First-principles data

HSE06 on r²SCAN geometries run on amorphous InGaZnO4 with a low mass density of 5.24 g cm⁻³, In atom (neighbours O at 2.10, 2.14, 2.16, 2.18 and 2.18 Å; nearest metal Ga at 3.36 Å; 3.1 Å from the defect) at interstitial H (charge 0; as H on metal; nearest metals In at 2.3 Å, Ga at 3.1 Å, In at 3.1 Å, Zn at 3.2 Å and In at 3.2 Å) (remark: a learned potential made the glass; this method's Ga and In couplings were 30 to 70% too small in two measured radicals; the isotropic part lacks core polarization; this form is never the stable one in HSE06) finished: ¹¹⁵In Fermi contact hyperfine coupling = -36.5 MHz, ¹¹⁵In HFCC (smallest-magnitude principal component) = -35.6 MHz, ¹¹⁵In HFCC (intermediate-magnitude principal component) = -36.7 MHz, A_max(¹¹⁵In) (hyperfine principal value of largest magnitude) = -37.2 MHz